r²SCAN ΔSCF predicts that Sn on Si's site next to Te on Si's site in diamond cubic Si [Fd-3m] (charge +2, atom: Te with 3 Si at 2.60 Å and 1 Sn at 2.83 Å, part of the defect) (remark: such values missed their lab check, which had only other elements; one k-point can split like atoms by about 0.3 eV) has a ΔEB(Te 3d) relative to Te_Si (q = +2) of -0.21 eV, an initial-state Te 3d binding-energy shift with respect to the Te_Si defect with charge +2 of -0.22 eV and a final-state component of the Te 3d CLS (vs. Te_Si with q = +2) of 0.01 eV.